Computed values

monoclinic BaAl₂TeO₆ in No. 15
functional: DFT-r2SCAN
mean on site force constant (Ba): 145 N/m
mean on site force constant (Al): 405 N/m
mean on site force constant (Te): 439 N/m
mean on site force constant (O): 234 N/m